DFT results

palladium platinum silicide PdPt<sub>3</sub>Si<sub>8</sub> (C2/m) by DFT-r2SCAN => mean distance from Pt to its 8 nearest neighbours 2.555 Å, mean distance from Pd to its 8 nearest neighbours 2.552 Å
La2Co7PtSi2 (C2/m) by DFT-PBEsol => mean distance from Pt to its 8 nearest neighbours 2.628 Å, mean distance from Co to its 8 nearest neighbours 2.481 Å